{"formula": "Sr3MgIn", "sg": "Cmcm", "xc": "DFT (r2SCAN)", "Re ε_r at 633 nm wavelength": -5.8, "imaginary part of the dielectric function at 633 nm": 7.4}
{"formula": "intermetallic LiRu2Ga3", "sg": "Cmmm", "xc": "DFT (r2SCAN)", "Re ε_r at 633 nm wavelength": 4.3, "imaginary part of the dielectric function at 633 nm": 18}
{"formula": "CoGe2 (cobalt digermanide)", "sg": "Cmce", "xc": "DFT (r2SCAN)", "Re ε_r at 633 nm wavelength": 9.5, "imaginary part of the dielectric function at 633 nm": 14}
{"formula": "SrIn2Sn2", "sg": "I4/mmm", "xc": "DFT (r2SCAN)", "Re ε_r at 633 nm wavelength": 4.9, "imaginary part of the dielectric function at 633 nm": 25}
{"formula": "intermetallic Ba2Pd2Zn", "sg": "C2/c", "xc": "DFT (r2SCAN)", "Re ε_r at 633 nm wavelength": -3.2, "imaginary part of the dielectric function at 633 nm": 13}
{"formula": "Ba2AlGe3 (barium aluminum germanide)", "sg": "Pmm2", "xc": "DFT (r2SCAN)", "Re ε_r at 633 nm wavelength": 6.9, "imaginary part of the dielectric function at 633 nm": 9.8}
{"formula": "Ti2ZnGa3", "sg": "Cmmm", "xc": "DFT (r2SCAN)", "Re ε_r at 633 nm wavelength": 5.9, "imaginary part of the dielectric function at 633 nm": 20}
{"formula": "SrReO2N", "sg": "Pmma", "xc": "DFT (r2SCAN)", "Re ε_r at 633 nm wavelength": 3.2, "imaginary part of the dielectric function at 633 nm": 11}
{"formula": "intermetallic Hf3RuGa3", "sg": "Cmcm", "xc": "DFT (r2SCAN)", "Re ε_r at 633 nm wavelength": -2.2, "imaginary part of the dielectric function at 633 nm": 18}
{"formula": "ZrPd6Pt", "sg": "P4/mmm", "xc": "DFT (r2SCAN)", "Re ε_r at 633 nm wavelength": 5.8, "imaginary part of the dielectric function at 633 nm": 32}
{"formula": "intermetallic BaNi2In9", "sg": "P6/mmm", "xc": "DFT (r2SCAN)", "Re ε_r at 633 nm wavelength": -14, "imaginary part of the dielectric function at 633 nm": 26}
{"formula": "Zr2As", "sg": "Pnma", "xc": "DFT (r2SCAN)", "Re ε_r at 633 nm wavelength": 1.6, "imaginary part of the dielectric function at 633 nm": 19}
{"formula": "Ca2Pd4Sb3As", "sg": "P-4m2", "xc": "DFT (r2SCAN)", "Re ε_r at 633 nm wavelength": -8.1, "imaginary part of the dielectric function at 633 nm": 8.3}
{"formula": "intermetallic ThCu2In", "sg": "P6_3/mmc", "xc": "DFT (r2SCAN)", "Re ε_r at 633 nm wavelength": -8.8, "imaginary part of the dielectric function at 633 nm": 22}
{"formula": "intermetallic MgFe3Rh4", "sg": "Pmmm", "xc": "DFT (r2SCAN)", "Re ε_r at 633 nm wavelength": 5.7, "imaginary part of the dielectric function at 633 nm": 32}
{"formula": "NaInGe (sodium indium germanide)", "sg": "F-43m", "xc": "DFT (r2SCAN)", "Re ε_r at 633 nm wavelength": 9.4, "imaginary part of the dielectric function at 633 nm": 14}
{"formula": "intermetallic NbNiPt2", "sg": "Pmmn", "xc": "DFT (r2SCAN)", "Re ε_r at 633 nm wavelength": 13, "imaginary part of the dielectric function at 633 nm": 35}
{"formula": "intermetallic Rh6CuGa5", "sg": "Cmmm", "xc": "DFT (r2SCAN)", "Re ε_r at 633 nm wavelength": 2.9, "imaginary part of the dielectric function at 633 nm": 19}
{"formula": "BaMnCuAs2 (barium manganese copper arsenide)", "sg": "I-4m2", "xc": "DFT (r2SCAN)", "Re ε_r at 633 nm wavelength": 8.4, "imaginary part of the dielectric function at 633 nm": 6.1}
{"formula": "intermetallic Sc4Ni2Zn5", "sg": "P2/m", "xc": "DFT (r2SCAN)", "Re ε_r at 633 nm wavelength": -7.5, "imaginary part of the dielectric function at 633 nm": 14}
{"formula": "intermetallic Co3Rh2", "sg": "Immm", "xc": "DFT (r2SCAN)", "Re ε_r at 633 nm wavelength": -10, "imaginary part of the dielectric function at 633 nm": 31}
{"formula": "intermetallic ScZrNiCu", "sg": "F-43m", "xc": "DFT (r2SCAN)", "Re ε_r at 633 nm wavelength": 0.78, "imaginary part of the dielectric function at 633 nm": 9.9}
{"formula": "CaCuAu", "sg": "P-6m2", "xc": "DFT (r2SCAN)", "Re ε_r at 633 nm wavelength": -8.1, "imaginary part of the dielectric function at 633 nm": 8.2}
{"formula": "Ti2Ni5Pt", "sg": "Pbam", "xc": "DFT (r2SCAN)", "Re ε_r at 633 nm wavelength": 2.7, "imaginary part of the dielectric function at 633 nm": 52}
{"formula": "intermetallic Sc3MgZn4", "sg": "I4/mmm", "xc": "DFT (r2SCAN)", "Re ε_r at 633 nm wavelength": 2.8, "imaginary part of the dielectric function at 633 nm": 15}
{"formula": "intermetallic TaNbRh2", "sg": "P4/mmm", "xc": "DFT (r2SCAN)", "Re ε_r at 633 nm wavelength": 8.2, "imaginary part of the dielectric function at 633 nm": 33}
{"formula": "intermetallic Zn5Ga2", "sg": "Ibam", "xc": "DFT (r2SCAN)", "Re ε_r at 633 nm wavelength": -41, "imaginary part of the dielectric function at 633 nm": 28}
{"formula": "Sc2Ni6P5", "sg": "I4/mmm", "xc": "DFT (r2SCAN)", "Re ε_r at 633 nm wavelength": -1.1, "imaginary part of the dielectric function at 633 nm": 15}
{"formula": "intermetallic MoMnCo4", "sg": "F-43m", "xc": "DFT (r2SCAN)", "Re ε_r at 633 nm wavelength": 4.3, "imaginary part of the dielectric function at 633 nm": 29}
{"formula": "YMgSe2 (yttrium magnesium selenide)", "sg": "R3m", "xc": "DFT (r2SCAN)", "Re ε_r at 633 nm wavelength": 9.3, "imaginary part of the dielectric function at 633 nm": 4.4}
{"formula": "clathrate-II RbNa2Ge17", "xc": "DFT (r2SCAN)", "Re ε_r at 633 nm wavelength": 13, "imaginary part of the dielectric function at 633 nm": 2.8}
{"formula": "Zr (zirconium)", "sg": "P6_3/mmc", "xc": "DFT (r2SCAN)", "Re ε_r at 633 nm wavelength": -3.6, "imaginary part of the dielectric function at 633 nm": 19}